DFT-PBEsol gives Sn at the Mo(110)/Si-terminated 3C-SiC(111) coincidence interface (1 solute per 0.84 nm², 6:5 surface unit cell match, twist angle 19.5°, SiC strain 2.3% and 0.2%) (remark: the same calculation in r2SCAN missed its lab check; an idealized interface, with no sites tried inside the SiC; includes a transfer of charge that parted faces wouldn't have) a Rice-Wang change in cleavage work per impurity atom (negative when embrittling), impurity left on the SiC side of the cleaved interface of -2.15 eV.
HSE06 on r²SCAN+rVV10 geometries predicts that tetragonal (P42/nmc) Hf0.5Zr0.5O2 with uncompensated vacancies on 3.12% of the O sites (clamped to the polar phase's (111) plane at +2% biaxial strain, in its own lowest orientation, one quasi-random Hf16Zr16O62 cell) (remark: not checked against measurements; the tetragonal cell is distorted, and is tetragonal only on average) has a calculated VBM–CBM gap (counting any defect levels) of 1.93 eV.
r²SCAN+rVV10 gives Al-substituted Ruddlesden-Popper Sr5Ti4O13 containing 1 O vacancy (2 Al for Ti, 2 formula units) (lowest-energy configuration found, zero stress, space group C2) (remark: not checked against measurements) an O contribution to the valence band maximum of 0.98 and a Ti contribution to the conduction band minimum of 0.95.
DFT (r2SCAN) predicts that an O atom (bonded to 3 Ga; 1.90 Å from the defect) at interstitial H (charge -1; as a hydroxyl; nearest metals Ga at 2.3 Å, Ga at 2.5 Å, Ga at 2.6 Å, Ga at 2.7 Å and Ga at 2.9 Å) in amorphous ternary oxide containing indium and gallium in a mole ratio of 1 to 5 (remark: such values missed their lab check; a learned potential made the glass; metals trap two of the electrons, and in HSE06 such forms are almost never as stable as charge +1; includes a lasting rearrangement of the glass) has a nuclear quadrupole coupling constant C_Q of ¹⁷O of 4.28 MHz and a quadrupolar asymmetry parameter ηQ of 0.65.
r²SCAN-D4/SMD//B3LYP-D4 with no outer waters gives the aqueous conversion of [RuO2(C2H3O2)(OH)(H2O)] (trigonal bipyramidal, triplet, ligand bound by 1 carboxyl O) to [RuO2(C2H3O2)(OH)(H2O)] (trigonal bipyramidal, singlet, ligand bound by 1 carboxyl O) (ligand, in any protonation state: acetate) (remark: not checked against measurements) a ΔG⦵ at 25 °C of -2.3 kJ mol⁻¹.
ωB97M-V with measured sublimation enthalpies and rev-vdW-DF2's formation energy of the solid predicts that the reaction Cu(dmap)2(g) + [Al(N(CH3)2)3]2(g) + 3 H2(g) → CuAl2(s) + Hdmap(g) + CH3N(CH3)CH2C(CH3)O(g) + 6 HN(CH3)2(g) (Hdmap: 1-dimethylamino-2-propanol, dmap: 1-dimethylamino-2-propoxide) (remark: this method missed its lab check) has a ΔHr at 298 K of 3.19 eV.
DFT (r2SCAN) gives Os diffusion by exchange with a vacancy in Mo3Al (Pm-3n) (substituting for Mo, as a complex with a vacant Mo site) an osmium Bader net charge in the minimum-energy state of -2.09 e, a magnetic moment of Os in the lowest-energy state of 0 μ_B, a relaxation volume in the lowest-energy state of -6.2 Å3, a d_min(Os-Mo) in the lowest-energy configuration of 2.49 Å and a d_min(Os-Al) in the lowest-energy configuration of 2.71 Å.
RPBE//rev-vdW-DF2 gives adsorbed CH3CO on Rh(111) with preadsorbed O at 11.9 atoms/nm² (simulation cell of 1.01 nm² in the surface plane) (remark: the same calculation in rev-vdW-DF2 missed its lab check on clean surfaces) a ΔEf (vs. CH4(g), H2O(g), H2(g)) of 3.20 eV and a change in adsorption energy relative to the clean surface (positive = weaker binding) of 0.86 eV.
TASK gives O on C's site with added H near the interface of SiO2 on 4H-SiC(11-20) (2.5 Å into the 4H-SiC from interface 1) (remark: one site in one model; the same calculation in HSE06 missed its lab check) a position of the +1/-1 charge transition level relative to the valence-band maximum of 4H-SiC of 2.44 eV.
hybrid DFT (HSE06) gives a S_N-V_Al pair in AlN (most stable configuration of each charge state) (remark: not checked against measurements) a formation enthalpy change ΔHf of the defect (q = -2, EF = E_VBM) at -1.5% hydrostatic volumetric strain of 228 meV, a formation enthalpy change ΔHf of the defect (q = -2, EF = E_VBM) at +1.5% hydrostatic volumetric strain of -239 meV, a strain-induced shift in formation energy under -2% in-plane biaxial strain on (001), q = -2, EF = E_VBM of 852 meV, a strain-induced shift in formation energy under +2% in-plane biaxial strain on (001), q = -2, EF = E_VBM of -978 meV, a change in defect formation energy at -1% strain under uniaxial stress along [100] for charge state -2, most favorable orientation, Fermi level at the VBM of 159 meV and a change in defect formation energy at +1% strain under uniaxial stress along [100] for charge state -2, most favorable orientation, Fermi level at the VBM of -190 meV.
RPBE predicts that RhAl (Pm-3m) (in tension along [100], other stresses relaxed) has a σ_true (tension, ε = 15%) of 14.9 GPa, a σ_true (tension, ε = 17.5%) of 17.3 GPa, a σ_true (tension, ε = 20%) of 19.3 GPa, a σ_true (tension, ε = 22.5%) of 21.2 GPa and a σ_true (tension, ε = 25%) of 22.9 GPa.
ωB97X-D3(BJ) predicts that the gas-phase protolysis RhHF5 + H2 → RhH2F4 + HF (remark: a species has a lower, rearranged form) has a length of the reacting Rh–F bond in the first reactant of 1.90 Å, a MBO(Rh–F) for the reacting bond in the first reactant of 0.77 and a Hirshfeld charge q_Rh in reactant 1 of 0.92 e.
DFT (r2SCAN) gives an O atom (bonded to 1 Ga and 2 Zn; 3.24 Å from the defect) at an O vacancy (charge 0; the missing O was bonded to 1 In and 2 Ga; nearest metals Ga at 1.6 Å, Ga at 1.6 Å, In at 2.9 Å, Ga at 3.1 Å and Zn at 3.1 Å) in In-Ga-Zn oxide (amorphous, 1:2:1 metal atomic ratio) (remark: such values missed their lab check; a learned potential made the glass) a nuclear quadrupole coupling constant C_Q of ¹⁷O of 4.37 MHz and a quadrupolar asymmetry parameter ηQ of 0.66.
hybrid DFT (HSE06) gives Ir on Sn's site in Zn2SnO4 (P4122) a dNN(Ir–O) at q = +2 of 1.87 Å, an off-center displacement of Ir (charge state +2) of 0.02 Å, a dNN(Ir–O) at q = +1 of 1.91 Å, an off-center displacement of Ir (charge state +1) of 0.03 Å, a dNN(Ir–O) at q = 0 of 1.98 Å and an off-center displacement of Ir (charge state 0) of 0.06 Å.
HSE06-D3(BJ)//r²SCAN+rVV10 with a CCSD(T) cluster correction predicts that the etch step (*O)SiF3 + Cl(g) → *O• + SiClF3(g) (Cl• breaking the last Si-O back bond, from the Si side; once the site has reacted with 2 HF) on amorphous SiO2 with 4.1 F per nm² (at a site where one Si atom starts bonded to F at 1.56, F at 1.57, F at 1.57, O at 1.60 Å, 1.45 nm² cell) (remark: not checked against measurements; one patch of a glass that a learned potential made; one site of one small amorphous model; the surface is metastable, as it has a lower form) has a product desorption energy of 0.52 eV.
ωB97M-V/C-PCM//B3LYP-D4 predicts that the oxidative attack of Br2 on the Ge–Se bond of the GeH2(OH)–SeGeH3 cluster model of GeSe in water (microsolvated by 3 additional H2O, c(etchant) = 1 mol/L, oxidation in multiple steps) (remark: this method missed its lab check) has a ΔG of the pre-cleavage intermediate measured from the separated reactants at 25 °C of 17.2 kJ mol⁻¹ and a Gibbs free energy of the product complex relative to the separated reactants at 25 °C of -70.5 kJ mol⁻¹.
optB88-vdW//rev-vdW-DF2 predicts that the reaction SiCl4* → SiCl3* + Cl* on Si-terminated CoSi2(111) precovered with 9.0 Cl per nm² (simulation cell of 1.12 nm² in the surface plane) (remark: the same calculation in rev-vdW-DF2 missed its lab check on clean surfaces' barriers; the surface itself rearranges; the barrier may be too high, as the path starts above the reactants' lowest state; the saddle has no imaginary mode on a rigid slab; the layer rearranges into a higher form than its reference, and a lower one may exist; may include a further rebuilding of the surface; the saddle is mainly another motion than the bond's breaking) has an energy barrier for the surface reaction from the adsorbed initial state of 2.93 eV.
r²SCAN on HSE06 geometries predicts that Ga on In's site next to interstitial O in bixbyite In2O3 (Ia-3) (charge +1, spin 1/2, on the In site with 6 O at a mean 2.19 Å, about C1 symmetry, nucleus: O with 1 O at 1.32 Å and 2 In at 2.23 Å, 1.32 Å from the atom with the most spin) (remark: in a test radical the isotropic part was over 25% off the all-electron value) has an isotropic hyperfine parameter a for ¹⁷O of -47.9 MHz and a ¹⁷O dipolar hyperfine coupling T (A∥ = a_iso + 2T) of -61.8 MHz.
r²SCAN with half a core hole gives an O atom (neighbours Ga at 1.82 Å (which has 4 O), In at 2.05 Å (5 O), In at 2.15 Å (6 O); 1.91 Å from the defect) at an O vacancy (charge +2; the missing O was bonded to 2 In, 1 Ga and 1 Zn; nearest metals In at 2.3 Å, In at 2.6 Å, Zn at 2.7 Å, Ga at 2.7 Å and In at 3.4 Å) in In-Ga-Zn oxide (amorphous, 2:3:1 metal atomic ratio) (broadened by 1 eV, energy scale aligned to the experimental peak of ZnO) (remark: not checked against measurements; a learned potential made the glass) an O K-edge XANES peak height (absolute cross section, peak 1 of 4) of 0.92 Mb, a σ_peak (O K-edge, 2nd of 4 peaks) of 1.21 Mb, a σ_abs at the 3rd of 4 O K-edge peaks of 0.72 Mb and an O K-edge absorption cross section at the 4th of 4 peaks of 0.71 Mb.
RPBE//rev-vdW-DF2 predicts that the bond-breaking step HCOOH* → CHOH* + O* on fluorine-precovered molybdenum (321), 10.8 F nm⁻² (simulation cell of 1.11 nm² in the surface plane) (remark: any barrier to entering the layer is left out) has a transition-state energy referenced to the vapour-phase reactant of 0.79 eV.
RPBE//r²SCAN+rVV10 predicts that initially bare tetragonal SrTiO3(001), SrO-ended, after replacing 2.5 O per nm² by 2 Br each (1.21 nm² cell) (remark: a rebuilt layer, which a real surface needn't reach) has a surface-modification-induced change in vacuum level relative to the electrostatic potential at the slab center of 3.19 eV.
transition-state theory with Eckart tunneling on PBE0-D3(BJ)//ωB97X-D3(BJ) gives the gas-phase ligand exchange Ti(N(CH3)2)3Cp + SiH2Cl2 → Ti(N(CH3)2)2CpCl + SiH2ClN(CH3)2 (remark: not checked against measurements) a log₁₀[k∞(100 °C)/(cm³ molec⁻¹ s⁻¹)] of -21.3, a log₁₀[k∞(200 °C)/(cm³ molec⁻¹ s⁻¹)] of -20.5, a log₁₀[k∞(300 °C)/(cm³ molec⁻¹ s⁻¹)] of -20.0 and a log₁₀[k∞(400 °C)/(cm³ molec⁻¹ s⁻¹)] of -19.6.
PBEsol ΔSCF on r²SCAN+rVV10 geometries predicts that an O atom (bonded to Mo; accepting an H bond from O) of intact adsorbed MoOCl4 on hydroxylated m-ZrO2(-111) slab with 4.5 bridge-bonded OH per nm² of surface (surface concentration Γ = 0.75 nm⁻²) (remark: not checked against measurements; a bond of the surface opens) has an O 1s binding energy minus that of O bonded to Mo in gaseous MoOCl4 of -2.87 eV.
r²SCAN on r²SCAN+rVV10 geometries gives the reaction C-C + HBr → C-Br + H-C of one molecule with one C-C bond in hydrogenated amorphous carbon (a-C:H) with 36% H (modelled as C96H54) (lowest found in a search over such bonds) (remark: the same calculation in r2SCAN+rVV10 missed its lab check on reaction energies; the glass is a bond-switching model; the search may have missed a lower form) a reaction energy ΔE referenced to the isolated molecule and the bare glass, negative if favorable of -0.67 eV.